formula & case & method & remark & result \\
\hline
manganese-doped Si$_3$Ge (P-4m2) containing 7.5×10²⁰ cm⁻³ of substitutional Mn_Ge (6.25% of that sublattice) & ordered alloy, periodically repeated neutral dopants, lattice constants fixed at the undoped r2SCAN values, no SOC & LAK on r2SCAN geometries & not checked against measurements & rms electron–defect scattering matrix element of the dopant multiplied by supercell volume Ω, for q = 0.57 Å⁻¹ at 0.21 eV from the conduction band edge 49 eV Å³ \\
2H-MoS$_2$ (space group P63/mmc) doped with 2.3×10²¹ cm⁻³ oxygen occupying 6.25% of the sulfur sites & layered crystal in bulk form, neutral dopant superlattice, r2SCAN+rVV10 cell parameters of the undoped host, SOC excluded & r2SCAN on r2SCAN+rVV10 geometries & not checked against measurements & rms electron–defect scattering matrix element of the dopant multiplied by supercell volume Ω, for q = 1.14 Å⁻¹ at 0.02 eV from the conduction band edge 14 eV Å³ \\
α-Ga2O3 (R-3c) with Ta on 1.56% of the Ga sites (6.5×10²⁰ cm⁻³) & periodic array of neutral dopants, at the undoped r2SCAN lattice, site symmetry 1, no spin-orbit coupling & LAK on r2SCAN geometries & not checked against measurements; another form is close in energy, and other methods may prefer it & rms electron–defect scattering matrix element of the dopant multiplied by supercell volume Ω, for q = 0.59 Å⁻¹ at 1.04 eV from the conduction band edge 31 eV Å³ \\
In2O3 (Ia-3) with Re on 3.12% of the In sites (9.5×10²⁰ cm⁻³) & periodic array of neutral dopants, site beside 6 O, at the undoped r2SCAN lattice, site symmetry -3, no spin-orbit coupling & LAK on r2SCAN geometries & not checked against measurements & rms electron–defect scattering matrix element of the dopant multiplied by supercell volume Ω, for q = 0.62 Å⁻¹ at 1.21 eV from the conduction band edge 25 eV Å³ \\
cerium-doped cubic SrTiO$_3$ (space group Pm-3m), 6.25% Ti-site substitution, 1.0×10²¹ cm⁻³ & neutral dopants in a periodic supercell, undoped r2SCAN lattice parameters, without SOC & TASK on r2SCAN geometries & not checked against measurements; forms that distort the whole host were lower & rms electron–defect scattering matrix element of the dopant multiplied by supercell volume Ω, for q = 0.80 Å⁻¹ at 0.09 eV from the conduction band edge 120 eV Å³ \\
R3m InGaZnO$_4$ with Zr substituted for 4% of the Zn atoms (4.9×10²⁰ cm⁻³) & crystal with separate Ga and Zn layers, neutral dopants in a periodic supercell, undoped r2SCAN lattice parameters, without SOC & LAK on r2SCAN geometries & not checked against measurements & rms electron–defect scattering matrix element of the dopant multiplied by supercell volume Ω, for q = 0.50 Å⁻¹ at 0.80 eV from the conduction band edge 56 eV Å³ \\
Sb_Sn-doped Zn$_2$SnO$_4$ (P$_{4122}$) at 12.5% site fraction, 1.5×10²¹ Sb/cm³ & neutral dopants in a periodic supercell, undoped r2SCAN lattice parameters, without SOC & HSE06 on r2SCAN geometries & not checked against measurements & rms electron–defect scattering matrix element of the dopant multiplied by supercell volume Ω, for q = 0.81 Å⁻¹ at 1.69 eV from the conduction band edge 76 eV Å³ \\
R3m InGaZnO$_4$ with B substituted for 6.25% of the Ga atoms (7.7×10²⁰ cm⁻³) & periodically doped crystal, Ga and Zn segregated by layer, neutral dopants in a C$_s$ configuration, cell held at the pristine r2SCAN size and shape, no spin-orbit interaction & LAK on r2SCAN geometries & not checked against measurements & rms electron–defect scattering matrix element of the dopant multiplied by supercell volume Ω, for q = 0.60 Å⁻¹ at 1.09 eV from the conduction band edge 22 eV Å³ \\